Formula, Space group, Method, Volume [Å³/atom]
HfCaN2, R-3m, r2SCAN+D3(BJ), 12.9
Al2ZnPtY, I4mm, r²SCAN, 18.4
Hf4Y3LaO14, R-3m, r²SCAN, 13.2
LuPt5P, P4/mmm, r²SCAN, 16.1
Ba4AlIn3Sn4H4, P3m1, MACE-MPA-0 (machine-learned potential), 26.0
AlB3PSb3, Pm, GGA-PBEsol, 18.8
PtCaSi, Pnma, SevenNet-l3i5 (machine-learned potential), 18.9
La4CSe3, P2/c, PET-OMat-S (machine-learned potential), 26.8
CsAu2F7, C2/c, PET-MAD-S 1.6 (machine-learned potential), 18.7
Sr2AsAt, R-3m, HSE, 37.5
Al3Pt4Sc, R-3m, GGA-PBEsol, 15.4
Ta4Ru3RhGa2Al2, Imm2, HSE, 15.0